formula  space group  case  method  remark  result
Sc2NiGa  P4/mmm  -  r²SCAN  -  density of states within about 0.2 eV of the Fermi level 0.551 states/eV per atom; mean Fermi velocity 4.229 10⁵ m/s; Poisson's ratio (Hill average) 0.300; longitudinal speed of sound in a polycrystal 5.519 km/s; transverse speed of sound in a polycrystal 2.952 km/s; elastic Debye temperature 380.3 K
AlCu₉NiRu  P3m1, No. 156  -  PET-OMat-S (machine-learned potential)  -  lowest optical phonon at the zone centre (negative if imaginary) 58.26 cm⁻¹
lead hexafluorozirconate  Cmme, No. 67  -  SevenNet-0+D3(BJ) (machine-learned potential)  -  volume 14 Å³/atom
SnPtHf₆  P3, No. 143  -  MS2  doubtful: it includes the strain energy of another functional's geometry  energy relative to the P-3 order -0.280 meV/atom
Ti₂Ba₃O₃S₄  P6₃, No. 173  -  r2SCAN+rVV10  -  calculated smallest direct gap 1.449 eV
CoHf₆Te₂  P6̄2m, No. 189  -  PET-OMat-S (machine-learned potential)  without LO-TO splitting  top optical phonon 188 cm-1
SnIn₂Pd₄Ca  R3̄m, No. 166  -  PET-OMat-S (machine-learned potential)  -  shear modulus (Hill average) 22.47 GPa; Young's modulus (Hill average) 62.17 GPa; elastic constant C11 134.9 GPa; elastic constant C12 74.00 GPa; elastic constant C13 65.29 GPa; elastic constant C33 121.0 GPa
Na₂CsAs  R3̄m, No. 166  -  rMGGAC  -  hole mass (harmonic mean over directions) 0.495 m_e
C₁₄H₈Fe₂N₆O₄S₄  P1̄, No. 2  8 GPa  DD-RSH-CAM  -  net moment 0.1 μB/atom
Al₂MnGe  Cmcm, No. 63  +3% isotropic strain within the (010) plane  SCAN+rVV10  -  calculated band gap 0.0 eV
In₃PtPd₂Ti₃  P6̄2m, No. 189  uniaxial strain ε = +1.2% along [0001]  PBEsol  -  density of states within about 0.2 eV of the Fermi level 0.664 states/eV per atom; spin polarisation near the Fermi level -6.32 %; largest spin moment on one atom 0.320 μB; energy relative to the unstrained cell -0.053 meV/atom; uniaxial stress, positive in tension 0.471 GPa
Sn₇S₆Se  R3̄, No. 148  +1.5% isotropic strain within the (112̄0) plane  PBEsol  -  volume 24 Å³/atom
ScInS2  R3m  at 3 GPa  vdW-DF2  -  calculated smallest direct gap 1.534 eV
monoclinic silver carbonate  -  uniaxial strain ε = +2% along [001]  LAK  doubtful  hole mass (harmonic mean over directions) 1.290 m_e
PbSnSi₄CGe₅  R3, No. 146  +2.4% isotropic strain within the (0001) plane  MGGAC  -  density of states within about 0.4 eV of the Fermi level 0.055 states/eV per atom
CSi5  R32  +1% biaxial strain in the (0001) plane, other dimensions held  HSE06  -  calculated smallest direct gap 1.582 eV; energy relative to the unstrained cell 3.158 meV/atom; mean in-plane stress, positive in tension 3.111 GPa